First-principles data

| Formula | Space group | Method | Remark | Onset of direct absorption at 1 per μm [eV] | Calculated onset above band gap [eV] | Onset of direct absorption at 10 per μm [eV] | Direct absorption at 589 nm [per μm] | Efficiency of an ideal solar cell 0.5 μm thick by direct absorption [%] |
|---|---|---|---|---|---|---|---|---|
| C22H24Er2O16 | P-1 | r2SCAN+rVV10 shifted to the HSE06 gap | 4f levels left out | 4.59 | 0.07 | 4.59 | 0.00 | 0.0 |
| BiCl6CrCs | C2 | r2SCAN+U+rVV10 shifted to the HSE06 gap | - | 3.32 | 0.06 | 5.76 | 0.00 | 0.7 |
| BiCl4Ga | C2/c | r2SCAN shifted to the HSE06 gap with spin–orbit coupling | - | 2.82 | 0.14 | 2.96 | 0.00 | 6.4 |
| Cl8K5Ti | Cmmm | r2SCAN+U+rVV10 shifted to the HSE06 gap | - | 4.74 | 1.83 | 5.08 | 0.00 | 0.0 |
| Br2Cl4PoRb2 | I4/m | r2SCAN shifted to the HSE06 gap with spin–orbit coupling | - | 3.03 | 0.37 | 3.03 | 0.00 | 3.6 |
| CrCmTeO6 | P-31c | r2SCAN+U shifted to the HSE06 gap | - | 4.73 | 0.68 | 5.17 | 0.00 | 0.0 |
| Cs5F6Tl | C2/m | r2SCAN shifted to the HSE06 gap | - | 6.30 | 0.08 | 6.32 | 0.00 | 0.0 |
| chlorogermane | Cmc21 | r2SCAN+rVV10 shifted to the HSE06 gap | - | 6.15 | 0.18 | 6.56 | 0.00 | 0.0 |
| K2Sn(AsO4)2 | P-3 | r2SCAN shifted to the HSE06 gap | - | 5.75 | 0.72 | 6.01 | 0.00 | 0.0 |
| Cs2UO4 | I4/mmm | r2SCAN shifted to the HSE06 gap with spin–orbit coupling | - | 3.82 | 0.68 | 4.40 | 0.00 | 0.4 |
| C10H10N2O8S2Zn | P-1 | r2SCAN+rVV10 shifted to the HSE06 gap | - | 3.92 | 0.01 | 4.21 | 0.00 | 0.1 |
| thallium tetracyanoborate | I41/a | r2SCAN shifted to the HSE06 gap | - | 6.26 | 0.06 | 6.33 | 0.00 | 0.0 |